Calculated properties

According to r²SCAN+rVV10, (PH<sub>4</sub>)Cl·3HF (space group P1, no. 1) has a bulk elastic modulus of 17 GPa.
At the r2SCAN level, Ba<sub>2</sub>IrO<sub>3</sub> (space group Immm, no. 71) shows a bulk elastic modulus of 109 GPa.